{"formula": "amorphous SiO2 with 4.1 OH per nm²", "case": "band of the O-H stretch of OH bonded to Si (2 modes per cell) at the reacting site after the step O-H* + O-Ru(C5H5)* → (O)2Ru* + CpH (earlier: RuCp2 binds at O-H and loses Cp as CpH), 1.5 nm² cell", "xc": "rev-vdW-DF2", "remark": "not checked against measurements; one small patch, and a learned potential made the glass; the product may have lower forms", "infrared intensity (per cell, field normal to the surface) [km/mol]": 33}
{"formula": "diamond cubic Si", "sg": "Fd-3m", "case": "Te on Si's site next to a vacancy of Si, charge 0, spin 1, about C3v symmetry, nucleus: Si with 4 Si at 2.36 to 2.37 Å, 3.97 Å from the atom with the most spin, mean of 6 alike", "xc": "DD-PBE0 on HSE06 geometries", "remark": "the ground state is unsure", "net spin on the atom (in its Voronoi cell) [electrons]": 0.033}
{"formula": "amorphous In-Zn-O with In:Zn = 5:1", "case": "In atom (bonded to 6 O; 2.82 Å from the defect) at interstitial H (charge -1; as a hydroxyl; nearest metals Zn at 2.2 Å, In at 2.3 Å, In at 2.6 Å, In at 2.8 Å and In at 3.4 Å)", "xc": "LAK on r2SCAN geometries", "remark": "such values missed their lab check, which had only other elements; a learned potential made the glass; it may ionize in a larger cell; metals trap two of the electrons, and in HSE06 such forms are almost never as stable as charge +1", "quadrupole coupling C_Q of ¹¹⁵In [MHz]": -213}
{"formula": "gaseous AlMe(NHMe)", "case": "name: methyl(methylamido)aluminium", "xc": "binary-encounter-Bethe (BEB) theory on Hartree-Fock orbitals with an ωB97M-V threshold", "remark": "this method missed its lab check", "peak total electron-impact ionization cross section [Å²]": 11.6}
{"formula": "hydroxylated monoclinic HfO2(-111) slab carrying 2.3 bridging and 2.3 terminal OH groups per square nanometer", "case": "band of the symmetric In-C stretch of CH3 bonded to In (one mode per cell) at the reacting site after the step O-H* + InMe3 → O-InMe2* + CH4, 1.3 nm² cell", "xc": "r2SCAN+rVV10", "remark": "the product may have lower forms", "mean length of the stretching bonds [Å]": 2.158}
{"formula": "CH2CC* → CH2* + C2* on Si/Ti-terminated Ti5Si3(0001)", "xc": "RPBE//rev-vdW-DF2", "remark": "the program warned about an electronic state", "activation barrier from the adsorbed reactant [eV]": 1.09}
{"formula": "ZrO2(001) (monoclinic, clean surface)", "case": "etch step *OH + *OH → *O + H2O(g) (H2O forming from OH and a neighbouring OH; once the site has reacted with 2 HF), 1.07 nm² cell", "xc": "transition-state theory on rev-vdW-DF2//r2SCAN+rVV10", "remark": "not checked against measurements; the initial surface may have a lower form; the products lie above the transition state; the surface is metastable, as it has a lower form", "log10 of the rate constant of crossing the barrier in s⁻¹ (25 °C)": -3.1, "log10 of the rate constant of crossing the barrier in s⁻¹ (250 °C)": 3.9, "log10 of the rate constant of crossing the barrier in s⁻¹ (600 °C)": 7.6}
{"formula": "reaction AlH3(N(CH3)3)* → AlH3* + N(CH3)3* on Al-terminated Al3Ta(110) precovered with 7.2 CH3 per nm²", "case": "1.4 nm² cell", "xc": "RPBE//rev-vdW-DF2", "remark": "the layer rearranges into a lower form than its reference; only an estimate, as no saddle converged", "energy of the transition state relative to the gas-phase reactant [eV]": 1.16, "energy of the transition state less that on the clean surface, both relative to the gas [eV]": 1.45}
{"formula": "hexagonal GeO2", "case": "magnesium substituting for germanium (MgGe), net spin 0 μB at charge 0 and 1 μB at charge -1, in a metastable form at charge -1", "xc": "HSE", "remark": "it has rearranged away from the named sites; one vibration describes it poorly; such barriers missed their lab check, and real ones can be far lower", "classical capture barrier from the configuration-coordinate curves (electron capture at charge 0) [eV]": 0.53, "classical capture barrier from the configuration-coordinate curves (hole capture at charge -1) [eV]": 2.42}
{"formula": "amorphous In-Ga-O with In:Ga = 1:2", "case": "Ga atom (bonded to 4 O and 1 H; to 5 O without the defect; 1.74 Å from the defect) at an O vacancy holding one H (charge +1; as H on metal; the missing O was bonded to 3 Ga; nearest metals Ga at 1.7 Å, Ga at 1.9 Å, Ga at 2.2 Å, In at 3.2 Å and Ga at 3.7 Å)", "xc": "r²SCAN", "remark": "such values missed their lab check; a learned potential made the glass; includes a lasting rearrangement of the glass; the sign means little, as η is near 1", "quadrupole coupling C_Q of ⁷¹Ga [MHz]": 15.1, "field-gradient asymmetry η": 0.95}
{"formula": "diamond-cubic Ge", "sg": "#227", "case": "fluorine interstitial paired with the oxygen interstitial (F(i)–O(i)), at the measured lattice, charge -1, Cs symmetry, atom: the defect's O, with 2 Ge as neighbours", "xc": "r²SCAN", "remark": "the cell may be too small", "bond angle Ge-O-Ge [degrees]": 130}
{"formula": "amorphous Ga-Zn oxide (Ga:Zn = 1:2)", "case": "Zn atom (bonded to 4 O; 2.70 Å from the defect) at interstitial H (charge -1; as a hydroxyl; nearest metals Zn at 2.5 Å, Zn at 2.6 Å, Ga at 2.7 Å, Zn at 2.7 Å and Ga at 2.7 Å)", "xc": "r²SCAN", "remark": "not checked against measurements; a learned potential made the glass; metals trap two of the electrons, and in HSE06 such forms are almost never as stable as charge +1; includes a lasting rearrangement of the glass; without the cell's charged background, about 0.2 eV higher per unit of positive charge; with the core hole its sign may differ", "initial-state Zn 1s binding-energy shift (relative to its element's mean in the defect-free film) [eV]": -0.11, "initial-state Zn 1s binding-energy shift (relative to the same atom without the defect) [eV]": 0.05}
{"formula": "amorphous In-Ga-Zn oxide (In:Ga:Zn = 1:4:1)", "case": "O atom (bonded to 1 In and 2 Ga; 2.89 Å from the defect) at an O vacancy holding two H (charge +2; as one H on metal and a hydroxyl; the missing O was bonded to 1 In, 1 Ga and 1 Zn; nearest metals Ga at 2.0 Å, In at 2.2 Å, Zn at 2.2 Å, Ga at 3.2 Å and Ga at 3.8 Å)", "xc": "HSE06 on r2SCAN geometries", "remark": "such values missed their lab check; a learned potential made the glass", "quadrupole coupling C_Q of ¹⁷O [MHz]": 4.33}
{"formula": "amorphous In-Ga-Zn-O (In:Ga:Zn = 1:1:2)", "case": "Zn atom (bonded to 5 O at 1.97 to 2.26 Å), defect-free, quenched sample 8", "xc": "HSE06 on r2SCAN geometries", "remark": "such values missed their lab check; a learned potential made the glass", "quadrupole coupling C_Q of ⁶⁷Zn [MHz]": 28.5}
{"formula": "reaction Ru(cymene)(chd)* → Ru(chd)* + cymene* on Ru(10-15) precovered with 0.6 cymene per nm²", "case": "1.69 nm² cell, chd: 1,3-cyclohexadiene, cymene: p-cymene", "xc": "RPBE//rev-vdW-DF2", "remark": "the barrier may be far too high, as the path may not begin at the reactant's lowest pose; the search may have missed a lower arrangement of the layer", "energy of the transition state relative to the gas-phase reactant [eV]": 0.04}
{"formula": "interstitial oxygen close to the interface of o-Hf0.5Zr0.5O2(100) with amorphous SiO2", "case": "0.4 Å into the orthorhombic Hf0.5Zr0.5O2 from interface 1, bonded to 1 Hf + 2 O at charge +2, bonded to 1 Hf + 1 Si + 1 Zr at charge -2", "xc": "HSE", "remark": "one site in one model; a metastable level; the defect moves or rebonds away from this site; this method missed its lab check", "transition level below conduction band of orthorhombic Hf0.5Zr0.5O2 (-1/-2) [eV]": 4.01, "transition level above valence band of amorphous SiO2 (-1/-2) [eV]": 2.12, "transition level below conduction band of amorphous SiO2 (-1/-2) [eV]": 5.35}
{"formula": "clean Al(111)", "case": "ordered monolayer of the carboxylic acid C12H22O2 (R-COOH → RCOO* + ½ H2, R = undec-10-enyl), 4.15 molecules per nm², 2 per cell", "xc": "BEEF-vdW on rev-vdW-DF2 geometries", "remark": "not checked against measurements", "work function of the uncoated surface [eV]": 4.27}
{"formula": "Al(N(CH3)2)2(hfac) adsorbed on Al/Cu-terminated η2-CuAl(001) (axes b < c < a)", "case": "hfac: hexafluoroacetylacetonate", "xc": "optB88-vdW//rev-vdW-DF2", "remark": "the same calculation in rev-vdW-DF2 missed its lab check", "adsorption energy (negative if bound) [eV]": -4.11, "formation energy (against Al(s), CH4(g), NH3(g), H2O(g), HF(g) and H2(g)) [eV]": 6.49}
{"formula": "amorphous In-Zn oxide (In:Zn = 1:5)", "case": "O atom (bonded to 2 In and 2 Zn; 3.81 Å from the defect) at an O vacancy holding one H (charge +1; as H on metal; the missing O was bonded to 1 In and 3 Zn; nearest metals Zn at 2.1 Å, Zn at 2.2 Å, Zn at 2.4 Å, In at 2.4 Å and Zn at 3.1 Å)", "xc": "r²SCAN", "remark": "such values missed their lab check; a learned potential made the glass; the sign means little, as η is near 1", "quadrupole coupling C_Q of ¹⁷O [MHz]": -2.21, "field-gradient asymmetry η": 0.93}
{"formula": "Ni(CH2CHCH2)2 adsorbed on Al/Ni-terminated NiAl(110) precovered with 6.4 CH3 per nm²", "case": "0.94 nm² cell", "xc": "rev-vdW-DF2", "longest Ni-C bond length within the adsorbate [Å]": 2.02, "longest C-C bond length within the adsorbate [Å]": 1.42}
{"formula": "amorphous Ga-Zn-O with Ga:Zn = 1:1", "case": "Zn atom (bonded to 4 O; 3.90 Å from the defect) at an O vacancy (charge 0; the missing O was bonded to 2 Ga and 1 Zn; nearest metals Zn at 1.4 Å, Ga at 1.7 Å, Ga at 3.0 Å, Ga at 3.1 Å and Ga at 3.4 Å)", "xc": "LAK on r2SCAN geometries", "remark": "such values missed their lab check; a learned potential made the glass", "quadrupole coupling C_Q of ⁶⁷Zn [MHz]": 36.3}
{"formula": "Sn at the coincidence interface of Mo(110) with N-terminated wurtzite AlN(000-1)", "case": "one solute atom per 0.84 nm², matched at 6:5 surface cells, rotated by 19.5°, AlN strained by 1.4% and -0.6%", "xc": "RPBE", "remark": "the same calculation in r2SCAN missed its lab check; an idealized interface, with no sites tried inside the AlN; includes a transfer of charge that parted faces wouldn't have", "Rice-Wang change in the work of separation per solute atom (negative if embrittling) (solute on the AlN fracture surface) [eV]": -3.57}
{"formula": "bare (110) face of RuAl", "case": "Cl atom (in Cl3Nb; bonded to Nb, and to Ru of the surface) of reacted NbCl5 (split into Cl3Nb (on Al and Ru) and 2 × Cl (on Al and Ru)), coverage 1.00 per nm²", "xc": "r2SCAN ΔSCF on r2SCAN+rVV10 geometries", "remark": "not checked against measurements; other products may be lower", "core-level Cl 2p3/2 binding-energy shift (relative to Cl bonded to Nb in gaseous NbCl5, a mean over 5 such atoms, after adding the adsorbate-free surface's work function) [eV]": -2.35, "initial-state part of the Cl 2p3/2 shift (relative to Cl bonded to Nb in gaseous NbCl5, a mean over 5 such atoms, after adding the adsorbate-free surface's work function) [eV]": -0.02, "final-state (screening) part of the Cl 2p3/2 shift (relative to Cl bonded to Nb in gaseous NbCl5, a mean over 5 such atoms, after adding the adsorbate-free surface's work function) [eV]": -2.33}
{"formula": "Si-O bond breaking by HF(aq) in SiO2 modeled as a Si(OH)F2-OSiH3 cluster", "case": "4 further explicit waters, etchant at 1 mol/L, associative path", "xc": "PBE0-D3(BJ)/SMD//B3LYP-D4", "remark": "this method missed its lab check", "Gibbs energy of the reactant complex relative to the separated reactants (25 °C) [kJ/mol]": 15.7, "Gibbs energy of the first transition state relative to the separated reactants (Si-F forms and H transfer, 25 °C) [kJ/mol]": 41.6, "Gibbs energy of the intermediate relative to the separated reactants (adduct, 25 °C) [kJ/mol]": 7.0, "Gibbs energy of the second transition state relative to the separated reactants (Si-O breaks and H transfer, 25 °C) [kJ/mol]": 38.4, "Gibbs energy of the product complex relative to the separated reactants (25 °C) [kJ/mol]": 18.6}
{"formula": "CdS", "sg": "#216", "case": "(111) face, 20.4 Å slab, with a stepped cut in a cell of 8.31 × 8.31 Å at 60°, on one of the slab's two faces, for the S atom 1.03 Å below the outermost atom", "xc": "r²SCAN", "remark": "may depend on the slab's thickness", "Bader charge [e]": -0.94, "shortest S-Cd distance [Å]": 2.508}
{"formula": "hexagonal La2O3", "sg": "P-3m1", "case": "Ti on La's site, net spin 1 μB at charge 0 and 0 μB at charge -1, in a metastable form at charge 0", "xc": "HSE", "remark": "the spin is unsure; a lower electronic state was found; the host also self-traps holes; such energies were too low in their lab check", "vertical emission energy if radiative (hole capture at charge -1) [eV]": 3.40}
{"formula": "hydroxylated wurtzite ZnO(0001) (5.6 bridging OH nm⁻²)", "case": "reaction O-H* + Ta(NMe2)5 → O-Ta(NMe2)4* + HNMe2 (first ligand exchange), 1.08 nm² cell", "xc": "rev-vdW-DF2//r2SCAN+rVV10", "remark": "r2SCAN+rVV10 missed its lab check on barriers; the polar slab has an unscreened field", "activation barrier (from the adsorbed state) [eV]": 0.18, "transition-state energy (relative to the separated reactants) [eV]": -0.98, "reverse barrier (from the adsorbed products) [eV]": 0.11}
{"formula": "amorphous In2O3", "case": "O atom (bonded to 3 In; 3.06 Å from the defect) at an O vacancy (charge +2; the missing O was bonded to 3 In; nearest metals In at 2.3 Å, In at 2.3 Å, In at 2.6 Å, In at 3.0 Å and In at 3.5 Å)", "xc": "r²SCAN", "remark": "such values missed their lab check; a learned potential made the glass; includes a lasting rearrangement of the glass", "quadrupole coupling C_Q of ¹⁷O [MHz]": 3.21, "field-gradient asymmetry η": 0.45}
{"formula": "zircon-type HfSiO4", "case": "cobalt substituting for hafnium (CoHf), charge -3, spin 1, about C2v symmetry, nucleus: O with 1 Si at 1.60 Å, 1 Hf at 2.00 Å and 1 Co at 2.25 Å, 2.25 Å from the atom with the most spin, mean of 2 alike", "xc": "HSE", "principal ¹⁷O hyperfine value (smallest in size) [MHz]": -7.82, "principal ¹⁷O hyperfine value (middle in size) [MHz]": -7.97, "principal ¹⁷O hyperfine value (largest in size) [MHz]": -14.2, "core-polarization part of the isotropic ¹⁷O hyperfine coupling [MHz]": 0.74}
{"formula": "an O vacancy near the interface of amorphous Al2O3 on monolayer WSe2", "case": "1.7 Å into the amorphous Al2O3 from interface 1, at a site bonded to 3 Al", "xc": "TASK", "remark": "one site in one model; a metastable level in HSE06; not converged with the cell's size; a lower structure may be missing; the same calculation in HSE06 missed its lab check", "transition level above valence band of monolayer WSe2 (+2/+1) [eV]": 0.13}
{"formula": "cubic ZnSe", "case": "antimony substituting for zinc (SbZn), charge +1", "xc": "HSE06 (partly with r2SCAN force constants) + T-matrix", "remark": "not checked against measurements; the defect's scattering is probably a little low; a charged defect's resonance can depend on the cell's size; from a small supercell, whose images affect the defect strongly", "lowest resonant phonon-scattering frequency (sharp or broad, from the scattering phase shifts) [THz]": 1.1}
{"formula": "hydroxylated (0001) surface of α-Al2O3 at a bridging OH coverage of 15.3 nm⁻²", "case": "band of the Al-O stretch of OH bonded to two Al and Ru (2 modes per cell) at the reacting site after the step Ru(dmbd)(CO)3 → Ru(dmbd)(CO)2* + CO (dmbd = 2,3-dimethylbutadiene), 1.4 nm² cell", "xc": "r2SCAN+rVV10", "remark": "such values missed their lab check in r2SCAN+rVV10; the product may have lower forms", "harmonic wavenumber (intensity-weighted mean) [cm-1]": 596}